{"formula": "hexagonal boron nitride", "case": "pair made of a substitutional oxygen impurity at the nitrogen site and a substitutional oxygen impurity at the nitrogen site, at the measured lattice, charge -1, spin 1/2, about C1 symmetry, nucleus: B with 3 N at 1.44 to 1.45 Å, 2.3 Å from the atom with the most spin", "xc": "r2SCAN on HSE06 geometries", "¹¹B quadrupolar coupling constant CQ [MHz]": 3.72, "N↑ − N↓ in the atom's Voronoi cell [electrons]": 0.023}